Simulation summary

ScNiZn3 (Pm-3m), neutral Zn-on-Ni antisite, 30-atom cell; DFT (PBEsol); N(E) within ~0.4 eV of E$_F$ 0.472 states/eV per atom
PbAu$_2$Y$_2$, (100) thin film, thickness ~8 Å, Cd replacing the outermost Au atoms; r2SCAN meta-GGA; calculated electronic band gap 0.0 eV
TaTiGe (I4/mmm, tetragonal), Nb substitutional on Ta (Nb$_\text{Ta}$), 1/10 substitution; r2SCAN meta-GGA; ΔE$_{sub}$ -0.2 eV
(10$\bar{1}$0)-oriented Sn$_2$Al$_3$FeY$_3$ surface (P$\bar{6}$2m, hexagonal), 12.4 Å thick film; DFT (PBEsol); N(E) within ~0.2 eV of E$_F$ 0.682 states/eV per atom